Compound  Functional  Remark  Result
V_O in a-InGaZnO4 (cooling rate 270 K/ps)  HSE06  a learned potential made the glass; not checked against measurements; the RPA puts such levels lower in energy; some of its traps are shallow in r2SCAN, and may ionise in a larger cell  SD of the (+2/0) CTL over sites 0.37 eV; SD of the (+2/0) CTL over sites, with any downhill hop taken in both charge states 0.36 eV; σ of the (+2/0) transition level over sites, same site for both charge states 0.32 eV
substitutional N at the O site in a-InGaZnO with In:Ga:Zn = 1:3:2  DD-PBE0  a learned potential made the glass; not checked against measurements, and a related check on crystals missed; a single hole may be bound too weakly  SD of the (+1/0) CTL over sites 0.47 eV; SD of the (0/-1) CTL over sites 0.32 eV; standard deviation across defect sites of the +1/0 thermodynamic transition level measured from the valence band edge 0.45 eV; standard deviation across defect sites of the 0/-1 thermodynamic transition level measured from the valence band edge 0.34 eV
substitutional chlorine impurity (Cl_O) in an amorphous oxide of Ga and Zn in the atomic ratio 1:5  DD-PBE0  a learned potential made the glass; not checked against measurements; some of its traps are shallow in r2SCAN, and may ionise in a larger cell  SD of the (+1/-1) CTL over sites 0.45 eV